Calculated properties

surface-fluorinated wurtzite ZnO(10-10), θ(F) = 11.9 nm⁻², ligand transfer F* + Ga(CH3)3 → CH3* + GaF(CH3)2, which hands CH3 to a top Zn atom (originally bonded to 4 F and 1 O), 1.34 nm² supercell by rev-vdW-DF2//r2SCAN+rVV10 (remark: r2SCAN+rVV10 missed its lab check on barriers; a higher saddle may lie on the way; a lower path may exist; a more strongly bound state lies off this path; the barrier may be largely the molecule's release from another site; the surface is metastable, as it has a lower form) => overall barrier (largest rise from any state to a later one, desorption included) 1.15 eV
amorphous In-Ga-Zn oxide (In:Ga:Zn = 3:1:2), O vacancy (charge +2) by DFT (r2SCAN) (remark: not checked against measurements; a learned potential made the glass; with the core hole its sign may differ; some sites aren't minima in HSE06; some sites include a lasting rearrangement of the glass) => scatter (1σ) of the initial-state O 1s binding-energy shift (among 29 sites, each averaged over the O within 4 Å of the defect, relative to the same atoms without it) 0.13 eV